Relaxed structures from a DFT study of ZnEt2 adsorbed on bare 4H-SiC(11-20)

They can include metastable forms and reference structures, such as a clean host or a free molecule. Learned potentials proposed many of the starting structures, and made any amorphous part.

A slab (C60H10Si56Zn), relaxed in r2SCAN+rVV10 with the first 48 atoms held:
127
Lattice="10.6518 0 0 0 10.0683 0 0 0 33" pbc="T T F"
C 5.322 3.176 5
C 10.648 3.176 5
C 0.009 8.21 5
C 5.334 8.21 5
C 3.58 0.685 5.093
C 8.906 0.686 5.093
C 1.751 5.72 5.093
C 7.077 5.72 5.093
Si 0.177 4.915 5.233
Si 5.503 4.915 5.233
Si 5.154 9.95 5.233
Si 10.48 9.95 5.233
Si 3.742 2.418 5.278
Si 9.068 2.418 5.278
Si 1.589 7.452 5.278
Si 6.915 7.453 5.278
Si 2.654 0.008 6.533
Si 7.98 0.009 6.532
C 0.896 0.635 6.545
C 6.222 0.635 6.545
Si 0.884 2.519 6.497
Si 6.21 2.519 6.497
Si 2.677 5.043 6.533
Si 8.003 5.043 6.533
C 4.435 5.669 6.545
C 9.761 5.669 6.545
Si 4.447 7.553 6.497
Si 9.773 7.553 6.497
C 2.646 3.164 6.559
C 7.971 3.164 6.558
C 2.685 8.198 6.559
C 8.011 8.198 6.559
C 3.536 0.614 8.109
C 8.862 0.615 8.109
Si 3.553 2.506 8.117
Si 8.879 2.507 8.117
C 0.009 3.133 8.095
C 5.335 3.133 8.095
Si 0.018 5.021 8.114
Si 5.344 5.021 8.114
C 1.795 5.648 8.109
C 7.121 5.649 8.109
Si 1.778 7.54 8.117
Si 7.104 7.542 8.118
C 5.322 8.167 8.096
C 10.648 8.167 8.095
Si 5.313 10.055 8.114
Si 10.639 10.055 8.114
C 0.884 0.618 9.644
C 6.213 0.621 9.64
Si 0.883 2.513 9.646
Si 6.21 2.518 9.643
C 2.66 3.145 9.646
C 7.988 3.143 9.644
Si 7.995 5.03 9.648
C 9.773 5.649 9.648
Si 4.439 7.537 9.627
Si 9.776 7.544 9.641
C 7.999 8.178 9.641
Si 2.659 10.062 9.643
Si 7.99 10.065 9.643
Si 2.671 5.033 9.651
C 4.452 5.646 9.658
C 2.665 8.174 9.652
C 3.534 0.617 11.18
C 8.858 0.614 11.18
Si 3.555 2.514 11.173
Si 8.882 2.508 11.173
C 0.012 3.132 11.197
C 5.339 3.128 11.193
Si 0.02 5.021 11.185
Si 5.352 5.017 11.212
C 7.131 5.646 11.189
C 1.794 5.65 11.189
Si 1.767 7.543 11.196
Si 7.11 7.533 11.162
C 5.332 8.175 11.159
C 10.639 8.168 11.188
Si 5.308 10.062 11.158
Si 10.636 10.054 11.173
C 0.892 0.635 12.745
C 6.213 0.608 12.735
C 2.652 3.167 12.74
C 7.974 3.16 12.729
Si 4.427 7.542 12.666
C 2.669 8.191 12.744
C 7.99 8.194 12.719
Si 2.645 10.065 12.747
Si 7.976 0.006 12.754
Si 0.89 2.519 12.796
Si 6.208 2.513 12.79
Si 8.008 5.041 12.777
Si 2.678 5.06 12.767
C 4.452 5.66 12.776
C 9.787 5.666 12.767
Si 9.768 7.551 12.782
Si 3.76 2.406 14.007
Si 9.079 2.431 14.007
Si 6.953 7.413 14.017
Si 10.452 9.941 14.039
Si 5.134 9.965 14.044
Si 0.244 4.935 14.08
C 3.56 0.669 14.212
C 8.891 0.699 14.195
C 7.063 5.694 14.197
Si 1.648 7.566 14.248
C 5.345 3.128 14.279
C 0.013 3.185 14.296
Si 5.416 4.926 14.321
C 1.827 5.745 14.264
C 5.313 8.178 14.288
C 10.618 8.21 14.251
Zn 3.959 6.99 15.216
H 2.03 9.286 15.94
C 2.241 8.216 16.051
H 3.972 4.352 16.238
C 4.678 5.185 16.207
H 3.27 8.304 16.473
H 6.456 4.078 16.75
H 4.086 5.962 16.763
H 0.308 7.652 16.839
C 5.898 4.946 17.105
H 6.575 5.8 17.09
C 1.36 7.537 17.102
H 1.564 6.465 17.158
H 5.585 4.759 18.134
H 1.521 7.971 18.092

A slab (C60H10Si56Zn), relaxed in r2SCAN+rVV10 with the first 48 atoms held:
127
Lattice="10.6518 0 0 0 10.0683 0 0 0 33" pbc="T T F"
C 5.322 3.176 5
C 10.648 3.176 5
C 0.009 8.21 5
C 5.334 8.21 5
C 3.58 0.685 5.093
C 8.906 0.686 5.093
C 1.751 5.72 5.093
C 7.077 5.72 5.093
Si 0.177 4.915 5.233
Si 5.503 4.915 5.233
Si 5.154 9.95 5.233
Si 10.48 9.95 5.233
Si 3.742 2.418 5.278
Si 9.068 2.418 5.278
Si 1.589 7.452 5.278
Si 6.915 7.453 5.278
Si 2.654 0.008 6.533
Si 7.98 0.009 6.532
C 0.896 0.635 6.545
C 6.222 0.635 6.545
Si 0.884 2.519 6.497
Si 6.21 2.519 6.497
Si 2.677 5.043 6.533
Si 8.003 5.043 6.533
C 4.435 5.669 6.545
C 9.761 5.669 6.545
Si 4.447 7.553 6.497
Si 9.773 7.553 6.497
C 2.646 3.164 6.559
C 7.971 3.164 6.558
C 2.685 8.198 6.559
C 8.011 8.198 6.559
C 3.536 0.614 8.109
C 8.862 0.615 8.109
Si 3.553 2.506 8.117
Si 8.879 2.507 8.117
C 0.009 3.133 8.095
C 5.335 3.133 8.095
Si 0.018 5.021 8.114
Si 5.344 5.021 8.114
C 1.795 5.648 8.109
C 7.121 5.649 8.109
Si 1.778 7.54 8.117
Si 7.104 7.542 8.118
C 5.322 8.167 8.096
C 10.648 8.167 8.095
Si 5.313 10.055 8.114
Si 10.639 10.055 8.114
C 0.889 0.616 9.644
C 6.211 0.615 9.645
Si 0.884 2.511 9.644
Si 6.209 2.507 9.641
C 2.66 3.143 9.645
C 7.985 3.143 9.644
Si 2.667 5.029 9.644
Si 7.994 5.029 9.645
C 4.444 5.653 9.644
C 9.77 5.651 9.645
Si 4.447 7.549 9.641
Si 9.772 7.546 9.644
C 2.668 8.177 9.65
C 7.997 8.178 9.648
Si 2.668 10.066 9.649
Si 7.987 10.066 9.644
Si 5.327 0.004 11.202
C 3.546 0.614 11.179
C 8.868 0.612 11.176
Si 3.555 2.504 11.173
Si 8.879 2.505 11.17
C 0.007 3.131 11.194
C 5.336 3.132 11.189
Si 0.014 5.019 11.176
Si 5.345 5.015 11.168
C 1.789 5.646 11.18
C 7.12 5.649 11.183
Si 1.765 7.538 11.175
Si 7.103 7.54 11.175
C 5.332 8.178 11.183
C 10.636 8.167 11.2
Si 10.644 10.057 11.176
C 0.917 0.631 12.739
C 6.226 0.629 12.744
C 2.645 3.157 12.728
C 7.972 3.168 12.728
C 4.428 5.676 12.732
Si 4.442 7.562 12.727
C 2.682 8.197 12.729
Si 2.686 0.016 12.765
Si 7.975 0.019 12.751
Si 0.888 2.514 12.788
Si 6.213 2.505 12.783
Si 2.674 5.035 12.751
Si 8 5.041 12.759
C 9.757 5.67 12.751
Si 9.756 7.554 12.8
C 7.981 8.197 12.754
Si 3.712 2.391 14.033
Si 9.079 2.424 13.998
Si 5.488 4.893 14.031
Si 6.897 7.437 14.045
Si 1.586 7.455 14.032
Si 10.499 9.952 14.043
Si 0.182 4.912 14.054
C 3.603 0.651 14.206
C 8.933 0.695 14.17
C 1.756 5.716 14.193
C 7.057 5.707 14.203
Si 5.339 0.041 14.325
C 0.006 3.176 14.29
C 5.298 3.167 14.264
C 0 8.21 14.289
C 5.291 8.227 14.269
Zn 3.844 8.143 15.588
H 6.718 1.381 15.876
C 6.143 0.462 15.989
H 7.826 9.138 15.985
H 1.436 10.041 16.447
C 7.001 9.447 16.64
H 5.307 0.726 16.651
H 1.65 7.516 16.793
H 6.424 8.556 16.905
C 2.479 8.201 16.977
C 1.979 9.605 17.291
H 2.794 0.228 17.514
H 7.471 9.811 17.557
H 3.029 7.779 17.83
H 1.298 9.598 18.146

A slab (C60H10Si56Zn), relaxed in r2SCAN+rVV10 with the first 48 atoms held:
127
Lattice="10.6518 0 0 0 10.0683 0 0 0 33" pbc="T T F"
C 5.322 3.176 5
C 10.648 3.176 5
C 0.009 8.21 5
C 5.334 8.21 5
C 3.58 0.685 5.093
C 8.906 0.686 5.093
C 1.751 5.72 5.093
C 7.077 5.72 5.093
Si 0.177 4.915 5.233
Si 5.503 4.915 5.233
Si 5.154 9.95 5.233
Si 10.48 9.95 5.233
Si 3.742 2.418 5.278
Si 9.068 2.418 5.278
Si 1.589 7.452 5.278
Si 6.915 7.453 5.278
Si 2.654 0.008 6.533
Si 7.98 0.009 6.532
C 0.896 0.635 6.545
C 6.222 0.635 6.545
Si 0.884 2.519 6.497
Si 6.21 2.519 6.497
Si 2.677 5.043 6.533
Si 8.003 5.043 6.533
C 4.435 5.669 6.545
C 9.761 5.669 6.545
Si 4.447 7.553 6.497
Si 9.773 7.553 6.497
C 2.646 3.164 6.559
C 7.971 3.164 6.558
C 2.685 8.198 6.559
C 8.011 8.198 6.559
C 3.536 0.614 8.109
C 8.862 0.615 8.109
Si 3.553 2.506 8.117
Si 8.879 2.507 8.117
C 0.009 3.133 8.095
C 5.335 3.133 8.095
Si 0.018 5.021 8.114
Si 5.344 5.021 8.114
C 1.795 5.648 8.109
C 7.121 5.649 8.109
Si 1.778 7.54 8.117
Si 7.104 7.542 8.118
C 5.322 8.167 8.096
C 10.648 8.167 8.095
Si 5.313 10.055 8.114
Si 10.639 10.055 8.114
C 0.892 0.615 9.643
C 6.213 0.617 9.639
Si 0.884 2.51 9.644
Si 6.21 2.51 9.637
C 2.66 3.144 9.647
C 7.985 3.144 9.643
Si 2.664 5.033 9.649
Si 7.994 5.031 9.645
C 9.77 5.649 9.645
C 4.441 5.655 9.642
Si 4.442 7.55 9.641
Si 9.775 7.544 9.646
C 7.998 8.177 9.647
Si 2.666 10.06 9.648
Si 7.989 10.064 9.639
C 2.663 8.173 9.663
C 3.551 0.615 11.181
C 8.877 0.612 11.165
Si 3.557 2.507 11.171
Si 8.883 2.506 11.167
C 0.01 3.129 11.193
C 5.334 3.141 11.18
Si 0.013 5.02 11.179
Si 5.34 5.025 11.166
C 1.79 5.64 11.189
C 7.116 5.65 11.181
Si 1.768 7.533 11.211
Si 7.1 7.54 11.173
C 5.327 8.176 11.182
C 10.639 8.162 11.201
Si 10.649 10.049 11.173
Si 5.33 10.067 11.185
Si 7.987 0.015 12.728
C 0.917 0.619 12.745
C 6.248 0.657 12.695
C 2.646 3.136 12.739
C 7.975 3.175 12.725
C 4.419 5.677 12.734
C 9.751 5.669 12.75
Si 4.444 7.566 12.742
C 7.976 8.195 12.745
Si 2.679 10.066 12.74
Si 0.881 2.502 12.789
Si 6.222 2.522 12.755
Si 2.659 5.032 12.775
Si 7.996 5.048 12.759
Si 9.757 7.552 12.799
C 2.672 8.181 12.777
Si 3.709 2.381 14.041
Si 9.077 2.414 13.991
Si 0.186 4.904 14.043
Si 5.474 4.894 14.025
Si 6.879 7.45 14.043
Si 10.479 9.924 14.038
C 3.616 0.608 14.243
C 8.921 0.685 14.159
C 5.291 3.154 14.246
C 1.754 5.672 14.22
C 7.037 5.713 14.197
Si 1.632 7.453 14.237
Si 5.441 0.075 14.268
C 0 3.162 14.284
C 10.639 8.191 14.279
C 5.299 8.277 14.27
Zn 3.552 8.819 15.216
C 6.224 0.49 15.939
H 6.594 1.515 15.938
H 7.098 9.912 16.058
C 2.204 7.765 16.335
H 1.141 7.501 16.362
H 2.994 5.77 16.47
H 2.177 8.719 16.897
C 3.047 6.702 17.036
C 5.259 0.294 17.108
H 4.418 0.989 17.064
H 4.099 6.986 17.127
H 4.854 9.338 17.144
H 2.668 6.513 18.043
H 5.76 0.437 18.069

A slab (C60H10Si56Zn), relaxed in r2SCAN+rVV10 with the first 48 atoms held:
127
Lattice="10.6518 0 0 0 10.0683 0 0 0 33" pbc="T T F"
C 5.322 3.176 5
C 10.648 3.176 5
C 0.009 8.21 5
C 5.334 8.21 5
C 3.58 0.685 5.093
C 8.906 0.686 5.093
C 1.751 5.72 5.093
C 7.077 5.72 5.093
Si 0.177 4.915 5.233
Si 5.503 4.915 5.233
Si 5.154 9.95 5.233
Si 10.48 9.95 5.233
Si 3.742 2.418 5.278
Si 9.068 2.418 5.278
Si 1.589 7.452 5.278
Si 6.915 7.453 5.278
Si 2.654 0.008 6.533
Si 7.98 0.009 6.532
C 0.896 0.635 6.545
C 6.222 0.635 6.545
Si 0.884 2.519 6.497
Si 6.21 2.519 6.497
Si 2.677 5.043 6.533
Si 8.003 5.043 6.533
C 4.435 5.669 6.545
C 9.761 5.669 6.545
Si 4.447 7.553 6.497
Si 9.773 7.553 6.497
C 2.646 3.164 6.559
C 7.971 3.164 6.558
C 2.685 8.198 6.559
C 8.011 8.198 6.559
C 3.536 0.614 8.109
C 8.862 0.615 8.109
Si 3.553 2.506 8.117
Si 8.879 2.507 8.117
C 0.009 3.133 8.095
C 5.335 3.133 8.095
Si 0.018 5.021 8.114
Si 5.344 5.021 8.114
C 1.795 5.648 8.109
C 7.121 5.649 8.109
Si 1.778 7.54 8.117
Si 7.104 7.542 8.118
C 5.322 8.167 8.096
C 10.648 8.167 8.095
Si 5.313 10.055 8.114
Si 10.639 10.055 8.114
C 0.888 0.616 9.644
C 6.209 0.614 9.649
Si 0.884 2.511 9.644
Si 6.208 2.506 9.643
C 2.66 3.143 9.645
C 7.984 3.143 9.643
Si 2.668 5.028 9.643
Si 7.994 5.028 9.644
C 4.445 5.652 9.646
C 9.77 5.652 9.645
Si 4.448 7.549 9.643
Si 9.772 7.547 9.643
C 2.67 8.178 9.646
C 7.997 8.178 9.646
Si 2.668 10.067 9.649
Si 7.985 10.067 9.645
Si 5.325 0.004 11.212
C 3.544 0.615 11.18
C 8.864 0.613 11.178
Si 3.555 2.503 11.175
Si 8.877 2.504 11.17
C 0.006 3.132 11.193
C 5.337 3.128 11.193
Si 0.015 5.019 11.173
Si 5.346 5.012 11.17
C 1.79 5.649 11.177
C 7.12 5.648 11.182
Si 1.77 7.542 11.169
Si 7.104 7.54 11.17
C 5.331 8.177 11.189
C 10.64 8.168 11.196
Si 10.642 10.059 11.175
C 0.914 0.635 12.736
C 2.644 3.163 12.727
C 7.97 3.163 12.728
Si 2.676 5.037 12.746
C 4.429 5.676 12.734
C 9.758 5.671 12.748
Si 4.439 7.561 12.735
C 2.684 8.202 12.723
C 7.994 8.2 12.739
Si 2.683 0.021 12.768
Si 7.968 0.021 12.755
C 6.212 0.616 12.767
Si 0.889 2.518 12.788
Si 6.209 2.496 12.793
Si 8.003 5.036 12.755
Si 9.762 7.555 12.793
Si 3.71 2.399 14.034
Si 9.078 2.426 14
Si 5.495 4.893 14.032
Si 6.919 7.437 14.018
Si 1.579 7.461 13.997
Si 10.498 9.959 14.04
Si 0.179 4.917 14.054
C 3.593 0.666 14.201
C 8.931 0.697 14.173
C 1.752 5.73 14.186
C 7.066 5.708 14.199
C 0.005 3.182 14.291
C 5.3 3.171 14.271
C 0.001 8.217 14.287
C 5.307 8.207 14.272
Si 5.303 0.017 14.36
Zn 4.314 7.595 15.827
H 6.671 1.379 15.895
C 6.115 0.449 16.015
H 7.815 9.142 15.987
H 2.871 4.993 16.643
H 5.281 0.694 16.685
C 7.003 9.454 16.656
H 6.445 8.559 16.956
C 3.408 6.965 17.402
H 2.388 7.362 17.402
H 4.395 5.014 17.537
C 3.387 5.436 17.5
H 7.489 9.833 17.559
H 3.911 7.406 18.269
H 2.863 5.103 18.4
